## AlPt8, (100) thin film, parent-cubic {110} orientation, thickness of about 8 Å, with replacement of the outermost platinum by nickel
PBEsol results
mean nearest-neighbor separation: 2.494 Å
vertical distance between the top and bottom atoms: 6.313 Å
separation between a replacement atom and the closest atom in the rest of the thin film: 2.432 Å

## Co2Fe5 (R-3m, rhombohedral), (0001) surface, t_film = 11.3 Å
PBEsol results
mean nearest-neighbor separation: 2.351 Å
extent of the slab's atomic coordinates along the surface normal: 10.25 Å
closest atom–atom distance: 2.304 Å

## Ru2YCP (Cmcm, orthorhombic), (100) surface, t_film = 3.7 Å
r²SCAN results
mean nearest-neighbor separation: 2.082 Å
extent of the slab's atomic coordinates along the surface normal: 2.374 Å
closest atom–atom distance: 1.840 Å

## ordered W0.5Mo0.5S1.5Se0.5 (C2/m, monoclinic), free-standing 2D crystal, 3-layer slab
r2SCAN+D3(BJ) results
mean nearest-neighbor separation: 2.421 Å
vertical distance between the top and bottom atoms: 15.89 Å
mean interlayer distance: 6.313 Å

## RhCr (P4/mmm, tetragonal), (110) surface, t_film = 9.2 Å
r²SCAN results
mean nearest-neighbor separation: 2.608 Å
extent of the slab's atomic coordinates along the surface normal: 8.258 Å
closest atom–atom distance: 2.605 Å

## PtSmSi (I41md, tetragonal), (100) surface, t_film = 4.2 Å
PBEsol results
mean nearest-neighbor separation: 2.531 Å
extent of the slab's atomic coordinates along the surface normal: 2.678 Å
closest atom–atom distance: 2.313 Å

## BaYb2NiO5 (Immm), (100) surface, 3.7 Å film
PBEsol results
mean nearest-neighbor separation: 2.141 Å
extent of the slab's atomic coordinates along the surface normal: 2.574 Å
closest atom–atom distance: 2.035 Å

## NiPd2RuGe2 (P42/nmc, tetragonal), (001) surface, t_film = 12.7 Å
r²SCAN results
mean nearest-neighbor separation: 2.466 Å
extent of the slab's atomic coordinates along the surface normal: 10.56 Å
closest atom–atom distance: 2.415 Å